Formula; Symmetry; Method; Formation energy per atom [eV atom⁻¹]
AgGdPbS3; C2/m, #12; r2SCAN meta-GGA; -1.22
LaAu(CO3)2; C2/c; r2SCAN meta-GGA; -1.87
C20H13ClO2S; P-1, #2; r2SCAN+rVV10; -0.04
I4Nb4OTe9; C2/c, #15; r2SCAN+rVV10; -0.66